Ni3AuN (space group Cmmm) by r²SCAN -> unscreened plasma frequency 2.79 eV, √⟨v_F²⟩ 2.22 ×10⁵ m/s, λ × ρ0 15.1 ×10⁻¹⁶ Ω m², smallest intraband plasma frequency 2.29 eV, maximum plasma frequency 3.56 eV, product of resistivity and electron mean free path along the most favourable axis 9.65 ×10⁻¹⁶ Ω m²